## 4H-SiC, interstitial tantalum (Ta_{i}), 4H polytype, charge +2, spin 1/2, about Cs symmetry, nucleus: C with 4 Si at 1.84 to 1.89 Å, 3.96 Å from the atom with the most spin, mean of 2 alike
DD-PBE0 on HSE06 geometries results
A_iso(¹³C): 17.9 MHz
axial component b of the carbon-13 hyperfine tensor (A∥ = a + 2b): 1.41 MHz
Voronoi spin population of the atom: 0.013 electrons

## cubic diamond (C), substitutional lithium (Li_{C}), charge +1, spin 1, about C3v symmetry, nucleus: C with 3 C at 1.51 Å and 1 Li at 2.24 Å, 2.78 Å from the atom with the most spin
r2SCAN on HSE06 geometries results
remark: may be spin-contaminated; in a test radical the isotropic part was over 25% off the all-electron value
A_iso(¹³C): -38.0 MHz
axial component b of the carbon-13 hyperfine tensor (A∥ = a + 2b): -15.9 MHz